First-principles data

Q: What does GGA-PBEsol give for BaSr2Zr3O9 in P4/mmm (remark: doubtful)?
A: The hole eff. mass (directional harmonic avg.) is 1.290 m_0.

Q: What does LDA give for W3MoS2Se6 in P3m1 (+1.6% biaxial strain in the (0001) plane, other dimensions held) (remark: doubtful: the gap is so narrow that the bands may be inverted)?
A: The hole eff. mass (directional harmonic avg.) is 0.902 m_0.

Task: estimate the GGA-PBE result for Ga3Al5N8 in Cm.
Answer: hole eff. mass (directional harmonic avg.) 0.659 m_0

Q: What does GGA-PBE give for ScAlSi2O7 in C2 (+1.5% biaxial strain in the (100) plane, other dimensions held) (remark: doubtful)?
A: The hole eff. mass (directional harmonic avg.) is 2.598 m_0 and the strain energy is 4.754 meV per atom.

Q: What does GGA-PBEsol give for Ba2ZrTiO6 in P4mm (remark: doubtful)?
A: The hole eff. mass (directional harmonic avg.) is 1.243 m_0.

Task: estimate the AM05 result for LaYAl2O6 in R32 (remark: doubtful).
Answer: hole eff. mass (directional harmonic avg.) 0.972 m_0

Task: estimate the r²SCAN result for Li2BiNbO6 in R-3.
Answer: hole eff. mass (directional harmonic avg.) 2.114 m_0

Q: What does GGA-PBEsol give for LiBiSn2O6 in R3 (at 8 GPa)?
A: The hole eff. mass (directional harmonic avg.) is 1.547 m_0.

Q: What does r²SCAN give for HfP2S6 in Fdd2 (+1% biaxial strain in the (001) plane, other dimensions held)?
A: The hole eff. mass (directional harmonic avg.) is 1.663 m_0, the strain energy is 0.255 meV per atom and the average in-plane stress (σxx + σyy)/2 (tensile > 0) is 0.243 GPa.

Q: What does GGA-PBE give for Sr2InSbN4 in C2/m?
A: The hole eff. mass (directional harmonic avg.) is 0.750 m_0.

Q: What does TPSS give for Cs3SbAsBr9 in P3m1?
A: The hole eff. mass (directional harmonic avg.) is 1.476 m_0.

Q: What does GGA-PBE give for PbZnSeTe in P3m1?
A: The hole eff. mass (directional harmonic avg.) is 0.493 m_0.

Task: estimate the r²SCAN result for PbTeO3 in P21/m (-2% uniaxial strain along [010]) (remark: doubtful).
Answer: hole eff. mass (directional harmonic avg.) 1.546 m_0

Task: estimate the r2SCAN+rVV10 result for Mo4S7Se in Cm.
Answer: hole eff. mass (directional harmonic avg.) 0.707 m_0

Q: What does rev-vdW-DF2 give for Ba2ZrSnO6 in Fm-3m?
A: The hole eff. mass (directional harmonic avg.) is 1.173 m_0.

Q: What does LDA give for AgZn2GaO4 in P2/m (+2.4% uniaxial deformation along [001])?
A: The hole eff. mass (directional harmonic avg.) is 0.592 m_0.

Task: estimate the GGA-PBE result for MgZnO2 in Pmn21 ((001) biaxial strain, ε∥ = +2%, ε⊥ = 0).
Answer: hole eff. mass (directional harmonic avg.) 0.860 m_0, strain energy 8.249 meV per atom and average in-plane stress (σxx + σyy)/2 (tensile > 0) 5.085 GPa

Q: What does GGA-PBEsol give for Ga5AlAs6 in Pm?
A: The hole eff. mass (directional harmonic avg.) is 0.092 m_0.

Task: estimate the LDA result for clinopyroxene MgGeO3 (+3.6% uniaxial deformation along [001], cell otherwise fixed).
Answer: hole eff. mass (directional harmonic avg.) 1.971 m_0, strain energy 10.20 meV per atom and σ (uniaxial, tension positive) 8.308 GPa

Q: What does GFN1-xTB (tight binding) give for WMoS3Se in Cm (-3% biaxial strain in the (100) plane) (remark: doubtful: it relaxed to a cell whose proportions differ from the given one's by over 8%)?
A: The hole eff. mass (directional harmonic avg.) is 1.022 m_0, the strain energy is 21.39 meV per atom and the average in-plane stress (σxx + σyy)/2 (tensile > 0) is -6.868 GPa.

Q: What does GFN1-xTB (tight binding) give for SnGeC6 in P-42m (remark: doubtful)?
A: The hole eff. mass (directional harmonic avg.) is 0.968 m_0.

Q: What does GGA-PBE give for a two-dimensional structure of In3GaTe4 (biaxial strain ε∥ = +4.5%) (remark: doubtful)?
A: The hole eff. mass (directional harmonic avg.) is 1.101 m_0 and the strain energy is 23.68 meV per atom.

Task: estimate the GGA-PBE result for WMo3Se8 in Pmm2.
Answer: hole eff. mass (directional harmonic avg.) 0.857 m_0

Q: What does MS2 give for TaNbSe5 in Pmn21?
A: The hole eff. mass (directional harmonic avg.) is 0.689 m_0.